Within r2SCAN, an Ag-for-In substitution (Ag(In)) in cubic indium(III) oxide (on the In site with 6 O neighbours at a mean 2.18 Å, net spin 0 μB at charge +2 and 1 μB at charge +1) (remark: such values missed their lab check) is found to have a relaxation energy (charge +2, from the geometry of charge +1) of 0.60 eV, a Huang Rhys factor (charge +2, from the geometry of charge +1) of 13, an effective phonon energy (charge +2, along the +2/+1 configuration coordinate) of 38 meV, a relaxation energy (charge +1, from the geometry of charge +2) of 0.76 eV, a Huang Rhys factor (charge +1, from the geometry of charge +2) of 18 and an effective phonon energy (charge +1, along the +2/+1 configuration coordinate) of 35 meV.

Within r²SCAN molecular dynamics, the recoil ejection of Cl from the surface of initially bare W(110), then modified (added Cl: 14.2 per nm²) (kick along the outward normal to the Cl atom, which has 1 Cl-W bond to the surface and is outermost, 0.85 nm² cell at 0 K, one trajectory after a recoil of 4.749 eV) is found to have a rise of the Cl (at 10.28 fs) of 0.51 Å, a rise of the Cl (at 22.55 fs) of 1.04 Å, a rise of the Cl (at 37.29 fs) of 1.55 Å, a rise of the Cl (at 55.07 fs) of 2.05 Å, a rise of the Cl (at 75.74 fs) of 2.52 Å and a rise of the Cl (at 102.5 fs) of 3.05 Å.

The band of the bend of GeH bonded to Ge and two Si (2 modes per cell) at the reacting site before the step GeH3* → GeH* + H2(g) (at two bonded surface atoms (Ge-GeH3 and Ge-H)) on Si(110) slab with H atoms on the remaining surface sites (1.3 nm² cell) was studied in r²SCAN+rVV10 (remark: not checked against measurements), where its infrared intensity (per cell, field normal to the surface) equals 1.6 km/mol.

BCl(NC4H8)⁻ formation by gas-phase elimination of atomic Cl from BCl2(NC4H8)⁻ (ligand: pyrrolidino) was studied in ωB97M-V//ωB97X-D3(BJ) (remark: not checked against measurements; the ion is at best metastable; a dipole-bound anion wouldn't show in this basis), where its dissociation energy at 0 K equals 3.95 eV.